According to RPBE, interstitial C solute at an asymmetric Σ23 40.5° grain boundary in bcc Mo with (5 $\bar{1}$4 3)/($\bar{5}$ $\bar{1}$3 6) boundary planes (stability rank 1 (of 82 sites, from the most stable down) by ML interatomic potential, 0.66 solute atoms per nm² of area) (remark: not checked against measurements) has a segregation energy vs. lowest-energy bulk site in Mo (E$_{seg}$ < 0: bound) of -2.38 eV.